compound  system  method  remark  nuclear quadrupole coupling constant C_Q of ¹⁷O [MHz]
amorphous In-Ga mixed oxide with a molar In-to-Ga ratio of 1:5  O atom (bonded to 3 Ga; 1.73 Å from the defect) at interstitial H (charge +1; as a hydroxyl; nearest metals Ga at 2.3 Å, In at 2.4 Å, Ga at 2.5 Å, In at 2.7 Å and Ga at 2.8 Å)  LAK on r2SCAN geometries  such values missed their lab check; a learned potential made the glass  5.34